Calculated properties

We ran PBEsol ΔSCF on r²SCAN+rVV10 geometries on a surface O atom (bonded to H and Si, and to Hf of the adsorbate; donating an H bond to O; 0.1 Å above the adsorbate-free surface's top heavy atom) beside the adsorbed product of the step O-H* + HfCl4 → O-HfCl3* + HCl on α-quartz SiO2(0001) with 9.7 geminal silanols per nm² (coverage 0.70 per nm²) (remark: its lab check passed, but had no case like this; the product may have lower forms) and found that its O 1s binding energy (referenced to the vacuum level of the adsorbate-free surface, calibrated to one measured line) is 538.96 eV and its O 1s binding energy shift relative to the substrate peak is 0.99 eV.
When orthorhombic antipolar HfO₂ (space group No. 61, Pbca) containing titanium on 25% of its cation sites (fully relaxed, single Hf₂₄Ti₈O₆₄ SQS) is calculated with r²SCAN+rVV10, the mean Bader charge on Ti atoms is 2.36 e, the mean Bader charge on Hf atoms is 2.73 e and the mean Bader charge on O atoms is -1.32 e.
We ran HSE06 on r²SCAN+rVV10 geometries on an m-ZrO₂ (010) slab in vacuum (P21/c, 6 cation layers) (3 H₂O adsorbed on each surface per 27 Å² cell) (remark: not checked against measurements; some molecules are loosely bound and turn easily; sensitive to the arrangement of H; the k-mesh can miss a band edge) and found that its average ionization potential of the two surfaces is 6.60 eV, its electron affinity averaged over both surfaces is 1.22 eV and its computed band gap (counting any surface states) is 5.38 eV.
We ran r²SCAN with HSE06 band edges + a hydrogenic model with r²SCAN's band mass on silicon in an interstitial position (Siᵢ) in tetragonal rutile SnO₂ (growth conditions chosen to minimise the dopant's formation energy, Si chemical potential -3.45 eV referenced to the element) (remark: a lower state may be missing; not checked against measurements) and found that its E_form at the VBM (q = 0) is 4.75 eV.
When a free-standing 1.75 nm thick (0001) film of MoP in P6̄m2 (11 atomic layers, Mo-terminated on both sides, ordered H adlayer of 5.5 atoms/nm² on the top surface) is calculated with PBEsol + non-self-consistent spin-orbit coupling on rescaled r²SCAN geometries, the DOS(EF) normalised by the number of atoms in the conductor is 0.558 states/(eV atom).
We ran rev-vdW-DF2 on the reaction MoH2(EtCp)2* → MoH(EtCp)2* + H* on Mo(110) (remark: this method missed its lab check; it probably has a faster way to split) and found that its activation barrier relative to the adsorbed reactant is 0.16 eV and its transition-state energy referenced to the vapor-phase reactant is -4.62 eV.
When the aqueous half-reaction [Cu(C2H2O2S)(H2O)3] + e⁻ ⇌ [Cu(C2H2O2S)(H2O)2]⁻ + H2O (ligand, in any protonation state: thioglycolate) is calculated with PBE0-D3(BJ)/SMD//B3LYP-D4 with no outer waters and a literature proton hydration energy (remark: the same calculation in ωB97M-V/SMD missed its lab check; the method's mean absolute error on like measurements is 0.38 V), the E° vs SHE is -0.09 V.
When the Zr–Pb pair (neutral atoms, isolated) (lowest-energy electronic state found) is calculated with scalar-relativistic r²SCAN, the highest occupied molecular orbital (HOMO) energy at r = 2.4 Å is -3.74 eV and the highest occupied molecular orbital (HOMO) energy at r = 2.6 Å is -4.00 eV.
We ran DFT-HSE06 on substitutional nitrogen on the phosphorus site (N_{P}) in zinc blende GaP in F4̄3m (atoms exchanged with reservoirs of the pure elements) (remark: not checked against measurements) and found that its formation energy ΔEf with the Fermi level at the center of the bandgap is 1.30 eV, its stable charge state q at midgap EF is 0.00 e, its E_form at the VBM (q = 0) is 1.30 eV and its E_form at the VBM (q = -1) is 3.44 eV.
We ran r²SCAN+rVV10 on the reaction [C2H3O2]* + TiCl4 → Cl* + [C2H3O2]TiCl3 at a full inhibitor layer of acetic acid (bound by AcOH + NH2* → C2H3O2* + NH3; 4.3 per nm²), less one molecule per cell, on NH₂/NH-terminated amorphous Si₃N₄ (4.3 NH₂/nm², 4.3 NH/nm²) (simulation cell cross-section 1.16 nm²) (remark: not checked against measurements; its edge-sharing tetrahedra may be unusually reactive; one patch of a glass that a learned potential made; the slab has a lower form) and found that its energy of the transition state with respect to the separated reactants is 0.78 eV, its Ea from the adsorbed state is 2.21 eV, its adsorbed-product state energy with respect to the isolated reactants is -0.37 eV and its ΔE_rxn (separated reactants → separated products) is 0.22 eV.
We ran DFT-r2SCAN on a Zn atom (bonded to 4 O; 3.19 Å from the defect) at interstitial H (charge -1; as a hydroxyl; nearest metals In at 2.5 Å, Zn at 2.5 Å, In at 2.8 Å, Ga at 2.9 Å and In at 3.0 Å) in amorphous InGaZnO4 of low density (4.75 g/cm³) (remark: such values missed their lab check; a learned potential made the glass; metals trap two of the electrons, and in HSE06 such forms are almost never as stable as charge +1; the sign means little, as η is near 1) and found that its C_Q(⁶⁷Zn) is 17.8 MHz and its electric field gradient asymmetry parameter is 0.99.
We ran r²SCAN+rVV10 on wurtzite GaN with Mg on 16.7% of the cation sites and Ta on 8.33% of the cation sites (stress-free, one quasi-random Ga36Mg8Ta4N48 cell, single domain) (remark: not checked against measurements) and found that its e33 is 1.06 C/m2, its e31 is -0.41 C/m2, its e15 is -0.27 C/m2 and its effective piezoelectric stress coefficient e31,f of a clamped film is -0.76 C/m2.
We ran ωB97M-V/SMD//B3LYP-D4 on the aqueous cleavage of the Si-H bond of Si-H on the dimer of a nine-atom cage cut from Si(100) and capped with H (a cluster model of silicon) by water (pure water, 3 explicit water molecules added, via the associative pathway) (remark: this method missed its lab check) and found that its ΔG of the reactant complex vs. separated reactants (25 °C) is 20.6 kJ/mol, its free energy ΔG of the reaction intermediate referenced to infinitely separated reactants (adduct, 25 °C) is 118.2 kJ/mol, its Gibbs energy ΔG of the second TS (silicon–hydrogen bond cleavage and 2 hydrogen transfers) relative to the separate reactants at 25 °C is 138.6 kJ/mol and its relative Gibbs energy of the post-reaction complex (25 °C, separated reactants as zero) is -20.8 kJ/mol.
When a Ga atom (bonded to 4 O at 1.79 to 1.89 Å) in amorphous InGaZnO_x (In/Ga/Zn molar ratio 4/2/3) (quenched, defect-free, sample ID 6) is calculated with HSE06 on r²SCAN geometries (remark: such values missed their lab check; a learned potential made the glass), the ⁷¹Ga QCC (C_Q) is 17.0 MHz.
When AlEt3 adsorbed on 4H-SiC(0001), with one OH on each top Si atom (associative (non-dissociative) adsorption at 1.02 nm⁻²) is calculated with HSE06-D3//r²SCAN+rVV10 (remark: not checked against measurements; an idealized termination; counts from the monomer, though the vapour can be largely dimers), the Ead (negative values indicate attraction to the surface) is -0.93 eV.
We ran DFT-r2SCAN on Mg migration by the vacancy mechanism in fcc Ir in Fm-3m (path: the lowest for long-range travel, on Ir's site, paired with a vacancy of Ir) and found that its migration barrier Em is 2.69 eV.
When the gas-phase dissociation NiMe → Ni + CH3 is calculated with ωB97M-V//ωB97X-D3(BJ) (remark: not checked against measurements; the double hybrid and the other functionals disagree), the D_0 is 2.62 eV.
When the reaction Ga* + 3 F* + HI(g) → Ga vacancy + GaF2I(g) + HF(g) at a top Ga atom (originally bonded to 3 F and 2 O) on fluorinated β-Ga2O3(010), with 11.6 F per nm² (1.37 nm² cell) is calculated with RPBE//r²SCAN+rVV10 (remark: r2SCAN+rVV10 missed its lab check on which materials etch; the surface is metastable, as it has a lower form), the overall ΔE per removed atom is 1.57 eV.
We ran PBEsol on HSE06 geometries on substitutional copper on the titanium site (Cu_{Ti}) in antiferrodistortive TiSrO₃ (charge -2, spin 1/2, about C1 symmetry, nucleus: O with 1 Ti at 1.82 Å, 1 Cu at 2.06 Å and 4 Sr at 2.56 to 2.91 Å, 2.06 Å from the atom with the most spin) (remark: some of the distortion may be the host's own) and found that its ¹⁷O A_iso is -21.5 MHz, its axial component of the ¹⁷O hyperfine tensor, (A∥ − A_iso)/2 is -7.80 MHz, its electric quadrupole interaction constant eQV_zz/h of O-17 is -1.46 MHz and its atomic spin population (Voronoi partitioning) is 0.045 electrons.
We ran ωB97M-V//PBE0-D3(BJ) on the gas-phase reaction Al(CH3CH(CH2)CH3)2(Me-amd) → Al(CH3CH(CH2)CH2)(Me-amd) + CH3CH(CH3)CH3 (Me-amd: N,N'-dimethylacetamidinate) (remark: this method missed its lab check on main-group barriers) and found that its activation enthalpy at 298 K (one step) is 243.3 kJ/mol.
We ran RPBE//r²SCAN+rVV10 on the reaction Zn* + 2 Cl* + 2 HCOOH(g) → Zn vacancy + Zn(HCOO)2(g) + 2 HCl(g) at a top Zn atom (originally bonded to 4 Cl) on δ-ZnCl₂ (100) slab (1.82 nm^2 surface supercell) (remark: r2SCAN+rVV10 missed its lab check on which materials etch) and found that its overall ΔE per removed atom is 2.22 eV.
We ran optB88-vdW//rev-vdW-DF2 on loss of one I atom from adsorbed SiI₃N(CH₃)₂ to the surface, forming SiI₂N(CH₃)₂* and I*, on Si-terminated MoSi₂(112) in the tetragonal phase (remark: the same calculation in rev-vdW-DF2 missed its lab check) and found that its activation barrier relative to the adsorbed reactant is 0.19 eV and its transition-state energy referenced to the vapor-phase reactant is -1.09 eV.
When the gas-phase ion-pair formation e⁻ + SiF(NH2)3 → SiF(NH2)2⁺ + NH2⁻ + e⁻ is calculated with B2GP-PLYP-D3(BJ)//ωB97X-D3(BJ) (remark: not checked against measurements), the thermochemical reaction threshold ΔE(0 K) is 10.49 eV.
When the reaction Ru(EtCp)2 → C14H17Ru* + H* (by C-H scission, and then H2O leaves to the gas, taking the surface's OH with it; Ru(EtCp)2 = bis(ethylcyclopentadienyl)ruthenium) on Cu₂O(100) surface bearing 5.6 bridging OH groups per nm², representing the native oxide of copper (supercell area 1.43 nm², p_gas = 10 Pa) is calculated with transition-state theory on HSE06-D3(BJ)//r²SCAN+rVV10 (remark: r2SCAN+rVV10 missed its lab check on sticking probabilities; an upper limit), the common logarithm of the net per-site reaction rate in s⁻¹ at 150 °C, competition from other reactions ignored is -5.3, the common logarithm of the net per-site reaction rate in s⁻¹ at 250 °C, competition from other reactions ignored is -4.0, the common logarithm of the net per-site reaction rate in s⁻¹ at 350 °C, competition from other reactions ignored is -3.4 and the common logarithm of the net per-site reaction rate in s⁻¹ at 450 °C, competition from other reactions ignored is -3.0.